When URb2I5Cl (I4mm) is calculated with r²SCAN+U, the energy above hull is 32 meV/atom and the density is 4.38 g/cm³. When Ti2PdPtCu2In2 (P-4m2) is calculated with r²SCAN, the elastic constant (C11) is 234 GPa, the elastic constant (C12) is 83.3 GPa, the elastic constant (C13) is 148 GPa, the elastic constant (C33) is 163 GPa, the elastic constant (C44) is 72.6 GPa and the elastic constant (C66) is 8.5 GPa. We ran r²SCAN on AlMn4Ti5 (P4/mmm) and found that its nearest neighbours (Ti–Mn) is 2.52 Å and its nearest neighbours (Ti–Al) is 2.77 Å. When C15H13ClN2O3 (P-1) is calculated with r²SCAN+SOC, the valence spin splitting is 0.00 meV, the valence spin splitting coefficient α is 0.00 eV Å, the conduction spin splitting is 0.00 meV and the conduction spin splitting coefficient α is 0.00 eV Å.